Al(CH3CH(CH2)CH3)Cl surface species on RhAl(110) whose outermost layer consists of Al and Rh atoms
functional: rev-vdW-DF2
net QTAIM charge on the adsorbate: 0.39 e
work-function difference between the surface with and without the adsorbate, one adsorbate per 1.01 nm²: -0.11 eV
highest-frequency harmonic mode of the adsorbate: 2997 cm^-1

PH on the mixed aluminum/iridium-terminated IrAl (110) surface
functional: rev-vdW-DF2
net QTAIM charge on the adsorbate: -0.29 e
work-function difference between the surface with and without the adsorbate, one adsorbate per 1.02 nm²: -0.02 eV
highest-frequency harmonic mode of the adsorbate: 1854 cm^-1

SiMe2(NMe2)2 adsorbed on fluorinated α-Al2O3(0001), with 15.3 bridging F per nm², coverage 0.73 per nm², intact
functional: r2SCAN+rVV10
net atoms-in-molecules (Bader) charge on the adsorbate: 0.03 e
adsorption-induced vacuum level shift: -0.10 eV

MoCl adsorbed on B-precovered Mo(110) with 23.2 B atoms per nm², 1.12 nm² cell
functional: rev-vdW-DF2
net QTAIM charge on the adsorbate: 0.67 e
adsorption-induced work function shift Δφ: -0.16 eV
highest-frequency harmonic mode of the adsorbate: 430 cm^-1

HexSH adsorbed on bare W(110), coverage 0.88 per nm², intact
functional: r2SCAN+rVV10
remark: at best metastable, as a reacted form is lower in r2SCAN+rVV10
net atoms-in-molecules (Bader) charge on the adsorbate: -0.26 e
ΔWF on adsorption: -1.18 eV

Mo(cyclo[CCHCHCHCH])Cp adsorbed on Mo/N-terminated β-Mo2N(001)
functional: rev-vdW-DF2
net QTAIM charge on the adsorbate: -1.05 e
work-function difference between the surface with and without the adsorbate, one adsorbate per 1.62 nm²: -0.41 eV
highest-frequency harmonic mode of the adsorbate: 3138 cm^-1

Sn(NMe2)4 adsorbed on bare TiN(100), coverage 0.86 per nm², intact
functional: r2SCAN+rVV10
remark: at best metastable, as a reacted form is lower in r2SCAN+rVV10
net atoms-in-molecules (Bader) charge on the adsorbate: -0.10 e
ΔWF on adsorption: -0.51 eV

TaF5 adsorbed on Si0.5Ge0.5(100)-(2×1), with one H on each dimer atom, coverage 0.82 per nm², intact
functional: r2SCAN+rVV10
remark: one random arrangement of the alloy
net atoms-in-molecules (Bader) charge on the adsorbate: -0.16 e
adsorption-induced vacuum level shift: 0.43 eV